{"compound": "Cs₆K₄AgAuBi₄", "space_group": "C2/m, no. 12", "method": "PBEsol0", "remark": "doubtful: it includes the strain energy of another functional's geometry", "formation energy referenced to the R3̄m phases of Cs₃K₂AuBi₂ and Cs₃K₂AgBi₂ [meV/atom]": -0.221}